F trapped at a vacancy of Mo in MoC (P-6m2) (F next to 5 Mo and 4 C, host C displaced off the lattice sites) was studied in r2SCAN+rVV10 on rescaled r2SCAN geometries (remark: not checked against measurements), where its binding energy of interstitial F to the vacancy (positive if they attract, without zero-point energy) equals 3.94 eV and its binding energy of interstitial F to the vacancy (positive if they attract, with zero-point energy from r2SCAN) equals 4.00 eV.